{"compound": "TlFeS2", "space_group": "C2/m", "expt.": "TlFeS2 (raguinite): density = 6.29 g/cm³ (calculated from measured cell)", "method": "r²SCAN", "mass density [g cm⁻³]": 5.49, "energy relative to competing phases [meV per atom]": -34, "E_coh [eV atom⁻¹]": 3.74}
{"compound": "Zn₇CoTe₈", "space_group": "P4̄m2", "method": "r²SCAN+rVV10", "mass density [g cm⁻³]": 5.74, "energy relative to competing phases [meV per atom]": 25, "E_coh [eV atom⁻¹]": 2.76}
{"compound": "gallium beta-alumina (GaAl₁₁O₁₇)", "method": "r²SCAN", "mass density [g cm⁻³]": 3.44, "energy relative to competing phases [meV per atom]": 62, "E_coh [eV atom⁻¹]": 6.26}
{"compound": "CaLaO₂", "space_group": "I4₁/amd", "method": "r²SCAN", "mass density [g cm⁻³]": 5.60, "energy relative to competing phases [meV per atom]": 122, "density of states at the Fermi level [per eV per atom]": 0.31}